DFT results

[ωB97M-V/SMD//B3LYP-D4] second transition state in the aqueous cleavage of the B-O bond of B(OH)2-OSi(OH)3 (a cluster model of borosilicate glass) by H3PO4 with H3O⁺, 3 further explicit waters, etchant at 1 mol/L, its parts already together, associative path; at this point: H transfer: Wiberg bond order between the central B and the leaving O = 0.65, intrinsic atomic orbital partial charge on the central boron atom = 0.89 e, net atomic charge of the leaving O from IAO population analysis = -0.81 e
[r2SCAN meta-GGA] fluorine-on-oxygen substitutional defect in amorphous indium-gallium-zinc oxide (In:Ga:Zn molar ratio of 1:1:2), charge +1, as a fluoride ion, with F bonded to Ga at 1.88 Å, Ga at 2.11 Å, Zn at 2.25 Å (remark: a learned potential made the glass): highest harmonic wavenumber of the defect with the host atoms frozen = 432 1/cm, Bader charge on that F atom = -0.78 e
[r²SCAN+rVV10] a-MgSiO3, reaction Si-O + H2O → Si-OH + H-O of one molecule with one Si-O bond, at one 1.62 Å bond picked as typical, with the attacked Si bonded to 4 O, and the leaving O to 1 Si and 2 Mg at angles of 98° and 130° to the bond (remark: barely checked against measurements; a learned potential made the glass; other bonds change too; probably about 0.2 eV too low, to judge by coupled cluster on molecules; the search is unsure in glasses with a metal; includes the molecule's move from another atom, where it may react more easily; the attacked bond doesn't fully break): activation barrier ΔE‡ referenced to the molecule's most stable precursor state at the bond = 2.78 eV
[HSE06-D3(BJ)//r²SCAN+rVV10] HfO2(-111) (monoclinic, fluorinated surface, 18.3 F/nm²), ligand transfer F* + AlCl(CH3)2 → Cl* + AlF(CH3)2, which hands Cl to a top Hf atom (originally bonded to 5 F and 3 O; already with 1 Cl in place of as many F), 1.31 nm² cell (remark: r2SCAN+rVV10 missed its lab check on barriers; a lower path may exist; the ligand ends on another atom; the starting surface has a lower form; the surface is metastable, as it has a lower form): overall barrier height with desorption, max(Ej − Ei) for state j after state i = 1.52 eV
[r²SCAN on r²SCAN+rVV10 geometries] Cu(111) (clean surface), surface Cu atom (bonded to 9 Cu, and to Br of the adsorbate; level with the adsorbate-free surface's top heavy atom; one of 4 alike) beside intact adsorbed AlBr3, coverage 1.14 per nm²: Bader effective charge of copper in the ground state = 0.05 e, Bader charge on core-ionised Cu, counting the hole's positive charge = 0.54 e
[HSE06 on r²SCAN geometries] amorphous In-Ga-Zn oxide (In:Ga:Zn = 3:1:1), O atom (bonded to 3 In; 2.69 Å from the defect) at an O vacancy (charge 0; the missing O was bonded to 2 In, 1 Ga and 1 Zn; nearest metals In at 1.4 Å, Ga at 1.7 Å, Zn at 2.5 Å, In at 2.5 Å and In at 3.7 Å) (remark: such values missed their lab check; a learned potential made the glass): C_Q (e²qQ/h) of ¹⁷O = 5.90 MHz
[optB88-vdW//rev-vdW-DF2] the reaction NH3* + O* → NH2* + OH* on Co/Si-terminated CoSi(100) (remark: not checked against measurements): ΔE_rxn (species adsorbed separately) = -0.07 eV
[HSE06 hybrid DFT] alpha-aluminum oxide, complex of substitutional C on the Al site and a H interstitial defect, charge +1, spin 1/2, about C1 symmetry, nucleus: O with 4 Al at 1.84 to 1.97 Å, 2.55 Å from the atom with the most spin (remark: this charge is never the stable one): ¹⁷O isotropic hyperfine coupling constant = -8.61 MHz, ¹⁷O anisotropic HFCC A_aniso (A∥ = A_iso + 2A_aniso) = -3.17 MHz, ¹⁷O quadrupole coupling constant = 2.52 MHz, nuclear quadrupole coupling asymmetry η = 0.57, N↑ − N↓ in the atom's Voronoi cell = 0.020 electrons, s contribution to the site's PAW-sphere spin magnetisation = 0.001 electrons
[optB88-vdW//rev-vdW-DF2] elementary reaction AlH(CH3)2* → AlH(CH3)* + CH3* on the Al-terminated (001) surface of θ-phase CuAl2 with copper preadsorbed at 21.9 atoms/nm², 1.46 nm² cell (remark: this method puts whole depositions too far uphill; the surface itself rearranges; the layer rearranges into a lower form than its reference; it may split as it lands; a bond is so stretched that an adsorbate may be little more than its pieces; an adsorbed state may be short-lived; the layer has a lower arrangement that the search missed; the layer is metastable): ΔE_rxn (species adsorbed separately) = 0.83 eV
[r²SCAN-D4//ωB97X-D3(BJ)] gas-phase dissociative electron attachment e⁻ + Ti(NMe2)(OH) → Ti(NMe2)⁻ + OH (remark: not checked against measurements): thermochemical threshold Eth(0 K) = 4.72 eV
[ωB97M-V//ωB97X-D3(BJ)] gas-phase DEA pathway from La(SiH3)Cl2 to the fragment anion SiH3⁻ and its neutral counterpart LaCl2 (remark: not checked against measurements): thermochemical threshold Eth(0 K) = 1.00 eV
[rev-vdW-DF2] HCOOH* dissociation to COOH* and H* on the Ru(0001) surface with 1.3 preadsorbed EtCp ligands per nm², 1.59 nm² cell (remark: this method missed its lab check on clean surfaces' barriers; any barrier to entering the layer is left out): transition-state level on the energy profile, with the gas-phase reactant as zero = -0.60 eV